Calculated properties

- a shorted capacitor of wurtzite Al0.67Sc0.33N (0001) between Pt(111) electrodes, 8 cation planes thick, ordered alloy with zigzag chains of the rarer cation, fcc Pt strained to fit the film, abrupt single-domain model, with Ga in place of all the outermost cations at its top interface, polarized toward the top interface, at the interface that the polarization points away from: r²SCAN+rVV10 (remark: not checked against measurements) distance from the film's outermost cations to the electrode's first plane 2.58 Å, buckling of the electrode's first plane 0.39 Å, Bader charge of the nearer half of the electrode 0.65 e/nm², mean Bader charge of the film's outermost N -1.83 e, greatest height of the film's N beyond its outermost cations 0.51 Å